According to r2SCAN, CaIrO4 (P21) has a max. atomic moment of 0.82 μB, a μ_0M of 0.00 T, an absolute value of the spin polarization at E_F of 0.00 % and a min(E_non-FM) − E_FM of -55 meV per magnetic atom.
At the r2SCAN level, the (001) surface of DyCoSi2 (Cmcm) (no spin) shows an electron work function of 4.15 eV.
According to r2SCAN, the (101) surface plane of iron cobalt germanide (FeCo₁₄Ge) (P4/mmm, no. 123) has a surface formation energy of 2.16 J/m².
According to r2SCAN+rVV10, Ca2Al2O5 (Ima2) has a bulk modulus B of 159 GPa.
According to r2SCAN+rVV10, the (110) surface plane of magnesium mercury zinc selenide (MgHgZn₂Se₄) (I4̄2m, no. 121) has a surface formation energy of 0.50 J/m².
According to r2SCAN+U, iron uranium oxide (FeUO₄) (Pca2₁, no. 29) has a calculated band-gap energy of 0.86 eV.
According to RPBE, the (111) surface plane of Ag-Zn compound Ag₂Zn₃ (C2/m, no. 12) (slab: large) (remark: relaxed again to a volume 9% larger than its try's) has a RPBE-calculated hydrogen adsorption energy ΔE_H* of 0.315 eV.
According to r2SCAN, the (101) surface plane of calcium aluminum oxide (Ca₃Al₂O₆) (I4/mmm, no. 139) has a surface formation energy of 1.06 J/m².
At the HSE06 level, Bi2MgTiO6 (R3) shows a calculated smallest direct band-gap energy E_g,dir of 3.96 eV.
At the r2SCAN level, MgZrBi (P4/nmm) shows a bulk modulus B of 69 GPa.
At the r2SCAN+rVV10 level, the (101̄) Ge₂SiSe₆ surface (C2/c, no. 15) (remark: about 0.4 eV less on a face of like energy) shows a semilocal electron affinity χ = E_vac − E_C of 4.61 eV and an ionization energy (IE) calculated with a semilocal XC functional of 6.31 eV.
According to r2SCAN, silver aluminum tin sulfide (AgAlSnS₄) (I4̄, no. 82) has an atomic volume of 24.2 Å3/atom.
At the the study of a defect (r2SCAN, against HSE06's band edges) level, a gold interstitial (Auᵢ) in nickel silicide (NiSi₆₄) (R3̄m, no. 166) shows a defect formation energy at mid-gap under the most favorable growth conditions of 2.25 eV and an interstitial formation energy at mid-gap (elemental reference) of 2.06 eV.
At the r2SCAN+D4 level, Bi₄Te₃Se₃ (R3m, no. 160) shows a formation energy of -0.37 eV atom⁻¹.
According to r2SCAN, the (101̄7) surface plane of titanium nitride (Ti₅N₄) (R3̄m, no. 166) has an electron work function of 3.09 eV.
According to r2SCAN+rVV10, strontium gallium oxide (Sr₂Ga₂O₅) (Ima2, no. 46) has an atomic volume of 13.1 Å3/atom.
According to r2SCAN+rVV10, strontium bismuth sulfide (Sr₄Bi₂S) (I4/mmm, no. 139) has a total magnetic moment per atom of 0.00 μB/atom.
According to r2SCAN+rVV10, potassium yttrium telluride (KYTe₂) (R3̄m, no. 166) has a bulk modulus B of 32 GPa.
According to r2SCAN, a sulfur interstitial (Sᵢ) in iridium germanide (IrGe₄) (P3₁21, no. 152) has a single-atom sulfur binding energy in the host of -1.14 eV, a partial atomic volume of a single added S atom of 22.4 Å³ and a total magnetic moment of the cell with one extra S atom relative to the pristine cell of 0.00 μB.
According to r2SCAN, calcium platinum germanide (CaPt₂Ge₂) (P4/nmm, no. 129) has a calculated density of 10.18 g/cm³, a signed distance to the hull of all other phases (positive above) of 15 meV/atom, an atomization energy per atom of 5.07 eV atom⁻¹ and a total DOS at the Fermi energy of 0.41 per eV per atom.
According to r2SCAN+U, Fe₂GeO₅ (P1̄, no. 2) has a max. atomic moment of 4.00 μB, a μ_0M of 0.00 T and a min(E_non-FM) − E_FM of -48 meV per magnetic atom.
At the r2SCANh level, magnesium zinc tin sulfide (Mg₁₅Zn₁₆SnS₃₂) (I4̄m2, no. 119) shows a calculated band-gap energy of 2.11 eV.
At the r2SCAN level, the (112̄6) surface plane of zinc manganese oxide (ZnMnO₃) (R3c, no. 161) (remark: may be polar) shows a surface formation energy of 1.56 J/m².
At the r2SCAN level, the (112) LaNi₂AsN surface (Cmcm, no. 63) (NSP calculation) shows a surface formation energy of 0.94 J/m².